First-principles data

compound; space group; case; method; result; expt.
orthorhombic Ti-Ru-Ni-In compound TiRuNi3In3; Amm2, orthorhombic; -; DFT (PBEsol); "density 9.369 g/cm^3; average nearest-neighbor distance 2.589 Å; lattice constant a 4.324 Å; b-axis lattice constant 8.953 Å; lattice parameter c 6.131 Å; ⟨dNN⟩ (In site, 14-fold coordination) 2.868 Å"; -
tetragonal Sr2HfNiO6 (strontium hafnium nickel oxide); P4/mmm, tetragonal; ordered, space group P4/mmm, 33% unlike pairs; r2SCAN meta-GGA; "density 6.739 g/cm^3; average nearest-neighbor distance 2.088 Å"; -
triclinic CaCu2In2S5 (calcium copper indium sulfide); P1, triclinic; -; r2SCAN meta-GGA; "density 4.033 g/cm^3; average nearest-neighbor distance 2.392 Å; lattice constant a 6.787 Å; b-axis lattice constant 6.801 Å; lattice parameter c 10.88 Å; ⟨dNN⟩ (Ca site, 4-fold coordination) 2.715 Å"; -
monoclinic Ag2Li2RhO4 (silver lithium rhodium oxide); C2/m, monoclinic; -; DFT (PBEsol); "density 6.488 g/cm^3; average nearest-neighbor distance 2.001 Å; lattice constant a 11.55 Å; b-axis lattice constant 3.070 Å; lattice parameter c 6.926 Å; angle β between the conventional lattice vectors a and c 124.3 °"; -
rhombohedral ZnLa2MnO6 (zinc lanthanum manganese oxide); R-3, rhombohedral; -; DFT (PBEsol); "density 7.073 g/cm^3; average nearest-neighbor distance 2.008 Å; lattice constant a 5.532 Å; lattice parameter c 13.13 Å; ⟨dNN⟩ (Zn site, 6-fold coordination) 2.052 Å"; -
monoclinic FePTe; P21/c, monoclinic; -; HSE06 hybrid DFT; "density 7.315 g/cm^3; average nearest-neighbor distance 2.315 Å; lattice constant a 5.990 Å; b-axis lattice constant 5.932 Å; lattice parameter c 5.982 Å; angle β between the conventional lattice vectors a and c 113.7 °"; -
monoclinic Al6As3Sb2Bi; C2/m, monoclinic; -; r2SCAN meta-GGA; "density 5.487 g/cm^3; average nearest-neighbor distance 2.685 Å; lattice constant a 17.30 Å; b-axis lattice constant 3.823 Å; lattice parameter c 8.024 Å; angle β between the conventional lattice vectors a and c 106.9 °"; -
monoclinic Li2FeBr5 (lithium iron bromide); Cm, monoclinic; -; DFT (PBEsol); "density 3.677 g/cm^3; average nearest-neighbor distance 2.478 Å; lattice constant a 10.31 Å; b-axis lattice constant 8.484 Å; lattice parameter c 10.18 Å; angle β between the conventional lattice vectors a and c 107.8 °"; -
half-Heusler YNiBi; F-43m; -1% biaxial strain in the (001) plane; r2SCAN meta-GGA; "density 8.962 g/cm^3; average nearest-neighbor distance 2.779 Å; smallest first-neighbour distance of bismuth 2.779 Å; distance from bismuth to the furthest atom in its first coordination sphere 2.779 Å; strain perpendicular to the (001) plane 0.467 %"; -
tetragonal Mg4PbSe2Te3; I-4m2, tetragonal; -; r2SCAN meta-GGA; "density 4.282 g/cm^3; average nearest-neighbor distance 2.716 Å; lattice constant a 4.480 Å; lattice parameter c 32.66 Å; ⟨dNN⟩ (Mg site, 4-fold coordination) 2.698 Å"; -
trigonal VPd4Si5 (vanadium palladium silicide); P3m1, trigonal; -; r2SCAN meta-GGA; "density 6.417 g/cm^3; average nearest-neighbor distance 2.447 Å; lattice constant a 3.896 Å; lattice parameter c 12.14 Å; ⟨dNN⟩ (Pd site, 8-fold coordination) 2.539 Å"; -
TiNi2Al; Fm-3m; -; r2SCAN meta-GGA; "density 6.387 g/cm^3; average nearest-neighbor distance 2.532 Å; lattice constant a 5.847 Å; ⟨dNN⟩ (Ni site, 8-fold coordination) 2.532 Å"; density = 6.38 g/cm³ (DO3), a = 5.85 Å (L2_1 (Heusler))